{"formula": "beta-ZrPt", "xc": "r2SCAN, from the optical spectrum", "plasma energy of the free electrons [eV]": 6.92}
{"formula": "HgCd2", "sg": "I4/mmm", "xc": "r2SCAN+rVV10, from the optical spectrum", "plasma energy of the free electrons [eV]": 8.08}
{"formula": "Cs2Cl3", "sg": "P4_2/mnm", "xc": "r2SCAN+rVV10, from the optical spectrum", "plasma energy of the free electrons [eV]": 1.78}
{"formula": "KGeTe", "sg": "Cmcm", "xc": "r2SCAN, from the optical spectrum", "plasma energy of the free electrons [eV]": 2.91}
{"formula": "LuCd2", "sg": "P6/mmm", "xc": "r2SCAN+rVV10, from the optical spectrum", "plasma energy of the free electrons [eV]": 6.11}
{"formula": "Zr4PdZn", "sg": "Cmmm", "xc": "r2SCAN, from the optical spectrum", "plasma energy of the free electrons [eV]": 2.97}
{"formula": "Li2PtH2", "sg": "I4/mmm", "case": "wavelength: 633, thickness: 10", "xc": "r2SCAN, from the optical spectrum", "plasma energy of the free electrons [eV]": 4.28}
{"formula": "Ta2MoS6", "sg": "P3m1", "xc": "r2SCAN, from the optical spectrum", "plasma energy of the free electrons [eV]": 2.87}